inverse Heusler NiFe<sub>2</sub>Si by r²SCAN -> atomic volume 11.1 Å³ per atom
TiBaRa<sub>2</sub>S<sub>5</sub> (Fmmm, #69) by r2SCAN+rVV10 -> net magnetic moment μ 0.00 μ_B/atom
α-strontium phosphate (R-3m, #166) by PBE -> formation energy -2.88 eV per atom [experimental value: formation enthalpy -985.4 kcal/mol (298 K)]
Be<sub>5</sub>B<sub>12</sub> (P1, #1) by r2SCANh -> net magnetic moment μ 0.00 μ_B/atom